Calculated properties

[rev-vdW-DF2] the reaction CCC(C)CCHC(C)O* → CCC(C)CCHCO* + C* on Ru(10-11) (remark: not checked against measurements): ΔE of reaction with adsorbates at infinite separation = -0.65 eV
[RPBE//rev-vdW-DF2] Al(CH3)2Cl adsorbed on Al/Sc-terminated Al3Sc(111) (remark: the same calculation in rev-vdW-DF2 missed its lab check on binding energies; some starts fell apart, so it may be short-lived): G_ads (harmonic), 10 Pa, 200 °C = 0.74 eV, G_ads (harmonic), 10 Pa, 300 °C = 1.00 eV, G_ads (harmonic), 10 Pa, 400 °C = 1.26 eV
[r2SCAN+rVV10] Li and Ti co-doped wurtzite GaN (12.5% and 25% of cation sites, respectively), single-domain, fully relaxed Ga30Ti12Li6N48 supercell, one special quasi-random structure (remark: not checked against measurements; functionals disagree widely): stress-form piezoelectric constant (e33) = 1.38 C/m2
[B2GP-PLYP-D3(BJ)//ωB97X-D3(BJ)] dissociative electron capture by MoBr to give Mo + Br⁻ in the gas phase (remark: not checked against measurements): thermochemical onset at 0 K = 0.08 eV
[ωB97M-V//r2SCAN+rVV10] β-ZrF4 (100) surface, ligand transfer F* + AlCl(CH3)2 → Cl* + AlF(CH3)2, which hands Cl to a top Zr atom (originally bonded to 6 F; already with 1 Cl in place of as many F), surface unit cell of 1.54 nm² (remark: not checked against measurements): E_ads before reaction (negative = bound) = -1.77 eV, reaction energy from the separated reactants to the separated products = 0.41 eV, E(adsorbed products) − E(separated reactants) = -1.65 eV, product desorption energy = 2.05 eV, energy of reaction from isolated reactants to desorbed products, with the surface in its most stable structure found = 0.25 eV
[r2SCAN ΔSCF on r2SCAN+rVV10 geometries] hydroxylated (-111) surface of monoclinic HfO2 with 2.3 terminal and 2.3 bridging OH groups per nm², O atom (in C9H17HfN2O3; bonded to O and C; one of 2 alike) of the adsorbed product of the step O-Hf(C5H5)(NMe2)2* + O3 → O-Hf(NMe2)2(C5H5O3)* (earlier: HfCp(NMe2)3 binds at O-H and loses NMe2 as HNMe2), at a coverage of 0.76/nm² (remark: not checked against measurements; the product may have lower forms): initial-state part of the O 1s XPS chemical shift relative to oxygen bonded to one neighboring oxygen in O3 vapor = -1.34 eV
[ωB97M-V with measured sublimation enthalpies and rev-vdW-DF2's formation energy of the solid] the reaction MoF6(g) + 7/2 SiH3N(CH3)2(g) → MoSi2(s) + 3/2 SiF4(g) + 7/2 CH3NCH2(g) + 7 H2(g) (remark: this method missed its lab check): reaction enthalpy at 298 K = -5.40 eV
[HSE06 on r2SCAN geometries] amorphous In-Ga-Zn-O (In:Ga:Zn = 10:1:1), In atom (bonded to 5 O at 2.06 to 2.29 Å), quenched, defect-free, sample ID 1 (remark: such values missed their lab check, which had only other elements; a learned potential made the glass; the sign means little, as η is near 1): QCC C_Q for In-115 = 190 MHz
[detailed balance with unit sticking on optB88-vdW//rev-vdW-DF2] SiH3OH adsorbed on W(110) (remark: the same calculation in rev-vdW-DF2 missed its lab check on binding energies; some starts fell apart, so it may be short-lived): log10(k_d/s⁻¹) for desorption at 200 °C = -10.3, log10(k_d/s⁻¹) for desorption at 300 °C = -5.5, log10(k_d/s⁻¹) for desorption at 400 °C = -2.1
[RPBE on rescaled r2SCAN geometries] IrAl in Pm-3m, isolated 4.02 nm thick (110) slab, 19 monolayers (remark: not checked against measurements): energy per atom relative to the bulk crystal at 0 K = 0.068 eV/atom, surface excess energy based on nominal area at 0 K = 1.60 J m⁻²
[HSE06 on r2SCAN geometries] amorphous In-Ga-Zn-O (In:Ga:Zn = 1:3:2), Zn atom (bonded to 4 O; 3.69 Å from the defect) at an O vacancy (charge 0; the missing O was bonded to 1 Ga and 3 Zn; nearest metals Zn at 1.4 Å, Ga at 1.6 Å, Zn at 2.0 Å, Zn at 2.0 Å and Ga at 3.1 Å) (remark: such values missed their lab check; a learned potential made the glass): nuclear quadrupole coupling constant C_Q of ⁶⁷Zn = -20.0 MHz
[r2SCAN+rVV10] hydroxylated cubic bixbyite In2O3(111) (initial bridging OH density 3.4 nm⁻²) at an adsorbed HF coverage of 0.6 nm⁻², surface unit cell of 1.78 nm² (remark: from a provisional projection): initial-state average ICOHP of the back bonds to In left unbroken, for surface O that gains 1 added H neighbors = -4.27 eV, average O-In back-bond ICOHP after surface modification (unbroken bonds, surface O with 1 added H) = -2.80 eV
[transition-state theory on r2SCAN+rVV10] a-Si3N4 surface bearing 4.3 NH2 groups and 4.3 NH groups per nm², tricarbonyl(trimethylenemethane)ruthenium adsorbed on a full inhibitor layer of benzenethiol (bound by PhSH + NH2* → C6H5S* + NH3; 3.4 per nm²), less one molecule per cell,, A = 1.16 nm², P = 10 Pa (remark: not checked against measurements; one patch of a glass that a learned potential made; the slab has a lower form; with estimated vibrations): log10 of the fractional coverage of physisorbed or chemisorbed intact molecules in equilibrium with the gas at 250 °C, not counting reactions = -9.4
[rev-vdW-DF2] RhF6 (g) + 3 CH3CH(CH3)OH (g) = Rh (s) + 3 CH3C(CH3)O (g) + 6 HF (g) (remark: this method missed its lab check, putting depositions too far uphill): electronic reaction energy ΔE_r = -5.09 eV, free energy of reaction, ΔG_r, at 200 °C and a partial pressure of 1 bar for each gas = -9.12 eV, free energy of reaction, ΔG_r, at 300 °C and a partial pressure of 1 bar for each gas = -9.88 eV, free energy of reaction, ΔG_r, at 400 °C and a partial pressure of 1 bar for each gas = -10.65 eV
[r²SCAN] amorphous InGaZnO4 of low density (4.75 g/cm³), Ga atom (bonded to 4 O at 1.80 to 1.89 Å) (the lower in coupling of 2 such), defect-free, quenched sample 8 (remark: such values missed their lab check; a learned potential made the glass): C_Q (e²qQ/h) of ⁷¹Ga = 19.5 MHz, quadrupole asymmetry parameter η = 0.84
[rev-vdW-DF2] cyclo[CH2CH2CH2CH2CHCH] adsorbed on Cu(111) (remark: this method missed its lab check): adsorption energy (negative values indicate binding) = -0.61 eV, ΔE_form (ref. CH4(g) and H2(g)) = 4.62 eV
[r2SCAN+rVV10//rev-vdW-DF2] (110) facet of NiAl, Al/Ni-terminated, with adsorbed CH3O, 0.94 nm² surface supercell (remark: not checked against measurements): Ē_f per adsorbate (θ = 1.1 nm⁻², zero of energy: CH4(g), H2O(g), H2(g)) = 0.23 eV, Ē_f per adsorbate (θ = 3.2 nm⁻², zero of energy: CH4(g), H2O(g), H2(g)) = 0.22 eV, Ē_f per adsorbate (θ = 4.3 nm⁻², zero of energy: CH4(g), H2O(g), H2(g)) = 0.20 eV, Ē_f per adsorbate (θ = 5.3 nm⁻², zero of energy: CH4(g), H2O(g), H2(g)) = 0.25 eV, Ē_f per adsorbate (θ = 6.4 nm⁻², zero of energy: CH4(g), H2O(g), H2(g)) = 0.28 eV, Ē_f per adsorbate (θ = 7.5 nm⁻², zero of energy: CH4(g), H2O(g), H2(g)) = 0.29 eV
[a collision-limit estimate on PBE0-D3(BJ)] gas-phase reaction NbCl4(SH) → NbCl4 + SH (remark: not checked against measurements): upper-limit estimate of log10(k_∞ / s⁻¹) at T = 200 °C = -5.5, upper-limit estimate of log10(k_∞ / s⁻¹) at T = 300 °C = -1.4, upper-limit estimate of log10(k_∞ / s⁻¹) at T = 400 °C = 1.4
[HSE06 on r2SCAN geometries] amorphous In-Ga-Zn-O (In:Ga:Zn = 3:1:1), O atom (bonded to 2 In, 1 Ga and 1 Zn; 3.80 Å from the defect) at interstitial H (charge -1; as H on metal; nearest metals In at 1.7 Å, In at 2.1 Å, In at 3.1 Å, In at 3.5 Å and Ga at 4.0 Å) (remark: such values missed their lab check; a learned potential made the glass; usually not the lowest form at this charge; includes a lasting rearrangement of the glass): ¹⁷O quadrupole coupling constant (C_Q) = -2.69 MHz
[GGA-PBEsol] L21 Ni2CuSb, after r2SCAN structural relaxation (remark: the lattice has imaginary phonons at 295 K in one or more functionals): ρ₀λ product (constant mean free path approximation) = 7.64 ×10⁻¹⁶ Ω m²
[CCSD(T)//PBE0-D3(BJ)] the gas-phase reaction TaF4(OiPr) → TaF4(OH) + propene (remark: not checked against measurements): Δ‡H at 298 K (one step) = 183.0 kJ/mol
[r2SCAN-D4//ωB97X-D3(BJ)] gaseous NbO2⁻, singlet, anion of: niobium dioxide: electronic energy difference (triplet minus singlet) = 0.14 eV
[scalar-relativistic r2SCAN] free pair of neutral hydrogen and iodine atoms, lowest state found, φ defined by V(r) = (Z_1Z_2e²/4πε_0r)φ(r) (remark: not checked against measurements): Coulomb screening function at an internuclear distance of 0.25 Å = 0.229, Coulomb screening function at an internuclear distance of 0.3 Å = 0.185, Coulomb screening function at an internuclear distance of 0.35 Å = 0.149, Coulomb screening function at an internuclear distance of 0.4 Å = 0.121, Coulomb screening function at an internuclear distance of 0.45 Å = 0.0998, Coulomb screening function at an internuclear distance of 0.5 Å = 0.0832
[rev-vdW-DF2] NH2 on the (110) surface of molybdenum precovered with 10.7 oxygen atoms per nm², 1.12 nm² surface supercell (remark: this method missed its lab check on clean surfaces; the layer has a lower arrangement that the search missed): ΔE_form (ref. NH3(g) and H2(g)) = -1.20 eV, shift in adsorption energy vs. the clean surface (positive if weaker) = 0.04 eV
[r2SCAN+rVV10] α-cristobalite SiO2(101) with 4.9 single silanols per nm², N atom (in C6H20HfLaN3O2; bonded to 2 C, Hf and La) of the adsorbed product of the step La-O-H* + Hf(NMe2)4 → La-O-Hf(NMe2)3* + HNMe2 (earlier: LaCp3 binds at O-H and loses Cp as CpH, then H2O replaces the grafted group's Cp with OH, releasing CpH (twice)), coverage 0.61 per nm² (remark: the product may have lower forms): N–C bond length = 1.46 Å, N–Hf bond length = 2.14 Å, N–La bond length = 2.77 Å, height above the topmost non-hydrogen atom of the adsorbate-free surface = 3.2 Å
[r2SCAN+rVV10 with HSE06 band edges] zinc-blende ZnTe, point defect Cu_Zn, under the most favourable growth conditions for the dopant, Δμ_Cu = -0.14 eV and Δμ_Zn = -1.07 eV relative to the elemental phases (remark: not checked against measurements): defect formation energy at the valence band maximum (q = 0) = 0.72 eV, defect formation energy at the valence band maximum (q = -1) = 0.96 eV, formation energy (E_F = E_g/2) = -0.20 eV
[r2SCAN+rVV10] hydrogenated amorphous silicon carbonitride (SiCN:H) with 21% H (modelled as Si46N32C26H28), reaction Si-C + NH3 → Si-NH2 + H-C of one molecule with one Si-C bond, at one 1.96 Å bond picked for a low transition state, with the attacked Si bonded to 1 H and 3 C, and the leaving C to 4 Si at angles of 87°, 99° and 117° to the bond (remark: the glass is a bond-switching model; this glass's gap and easiest reactions may be those of defects): zero-point energy correction to the pre-reaction complex energy (relative to the free gas and the empty glass) = 0.06 eV, zero-point energy correction to the reaction energy (relative to the free gas and the empty glass) = 0.08 eV
[ωB97M-V//ωB97X-D3(BJ)] the gas-phase dissociation Al(acac)2 → Al(acac) + acac, acac: acetylacetonato (remark: not checked against measurements): dissociation energy at 0 K = 4.61 eV
[harmonic transition-state theory on rev-vdW-DF2] the reaction SiF2I* → SiF2* + I* on Si-terminated CoSi2(111) (remark: this method missed its lab check on barriers): log10 of the rate constant of the forward reaction in s⁻¹ at 200 °C = 11.9, log10 of the rate constant of the forward reaction in s⁻¹ at 300 °C = 12.0, log10 of the rate constant of the forward reaction in s⁻¹ at 400 °C = 12.0, log10 of the reverse rate constant in s⁻¹ at 300 °C, per site at unit coverages = 9.2
[ωB97M-V//ωB97X-D3(BJ)] gas-phase dissociation Hf(MeCp)(NMe2)⁻ → Hf(MeCp) + NMe2⁻ (remark: not checked against measurements): energy of dissociation at 0 K = 3.65 eV
[r²SCAN] ZrO2:Sr (Pca2₁, 3.12% cation-site substitution, 1.56% of O sites vacant for charge balance), zero external stress, one Zr31SrO63 SQS supercell, one domain, index 1 for the long axis and 3 for the polar axis, pointing along P relative to fluorite (remark: not checked against measurements): piezoelectric modulus d33 = -1.7 pm/V, piezoelectric modulus d31 = -3.3 pm/V, piezoelectric modulus d32 = -3.7 pm/V, piezoelectric modulus d15 = -4.0 pm/V, piezoelectric modulus d24 = 7.9 pm/V, effective d33,f of a film clamped by its substrate, along c = -3.86 pm/V
[HSE06 on r2SCAN geometries] amorphous In-Ga-Zn-O (In:Ga:Zn = 2:2:1), O atom (bonded to 2 Ga and 1 Zn; 3.33 Å from the defect) at interstitial H (charge +1; as a hydroxyl; nearest metals Ga at 2.3 Å, Zn at 2.5 Å, Zn at 2.9 Å, In at 3.0 Å and In at 3.1 Å) (remark: such values missed their lab check; a learned potential made the glass): ¹⁷O quadrupole coupling constant (C_Q) = 5.67 MHz